DFT results

r2SCAN predicts that KSr5Ti4NbVN12 (space group P4mm) has a ΔH_f of -1.44 eV atom⁻¹. HSEsol gives Be4Ge5Sb6Te (space group F-43m, cubic) a ΔH_f of -0.06 eV atom⁻¹. r2SCAN predicts that AlCrV (space group P3m1, trigonal) has a net spin moment of 0.00 μB/atom. r2SCAN gives GaAgSiO5 (space group P1, triclinic) a D_calc of 3.64 g/cm³, an energy above the convex hull of competing phases of 90 meV/atom and a cohesive energy of 4.83 eV atom⁻¹. r2SCAN predicts that Be2Cu2O5 (space group P222_1, orthorhombic) has a D_calc of 4.49 g/cm³, an energy above the convex hull of competing phases of 119 meV/atom, a cohesive energy of 4.84 eV atom⁻¹ and an electronic density of states at the Fermi level N(E_F) of 0.03 per eV per atom. PBEsol predicts that CuNi2Li6N3 (space group R-3, rhombohedral) has a net spin moment of 0.00 μB/atom. r2SCAN+rVV10 gives Ni2Sc2Te5 (space group P-1) a D_calc of 5.99 g/cm³, an energy above the convex hull of competing phases of 126 meV/atom, a cohesive energy of 4.19 eV atom⁻¹ and an electronic density of states at the Fermi level N(E_F) of 0.37 per eV per atom. HSE06 predicts that FeCsSiO4 (space group Pmc2_1, orthorhombic) has a computed band gap of 4.58 eV. r2SCAN+rVV10 predicts that Cd3HgTe4 (space group P-43m, cubic) has a D_calc of 6.28 g/cm³, an energy above the convex hull of competing phases of 4 meV/atom and a cohesive energy of 2.25 eV atom⁻¹. r2SCAN predicts that NbCaNaSiO6 (space group R3, rhombohedral) has a D_calc of 4.48 g/cm³, an energy above the convex hull of competing phases of 92 meV/atom and a cohesive energy of 6.05 eV atom⁻¹. r2SCAN+rVV10 gives Cd2TeSe (space group R3m, rhombohedral) a D_calc of 5.70 g/cm³, an energy above the convex hull of competing phases of 19 meV/atom and a cohesive energy of 2.57 eV atom⁻¹. r2SCAN gives FeCoLi4S4 (space group Pm, monoclinic) a largest site-resolved magnetic moment of 3.31 μ_B and a saturation magnetization of 0.00 T. r2SCAN+rVV10 predicts that BiSb2S5 (space group C2/m, monoclinic) has a computed band gap of 0.99 eV. HSE06 gives HfRb2TeO6 (space group Fm-3m, cubic) a computed E_g (direct) of 4.11 eV and a computed E_g^SOC of 4.07 eV. r2SCAN+DMFT at 600 K with a fixed double counting gives Co4MnTiGe2 (space group I4_1/amd, tetragonal) (double counting: fixed, kelvin: 600) a relative DMFT spectral weight of the magnetic ions at the poorer gap edge (taken as 0 for no gap or a gap set by a wide band) of 0.00 %. r2SCAN gives Ir4ScBi3O14 (space group R-3m, rhombohedral) a D_calc of 10.41 g/cm³, a cohesive energy of 4.98 eV atom⁻¹ and an electronic density of states at the Fermi level N(E_F) of 0.369 per eV per atom.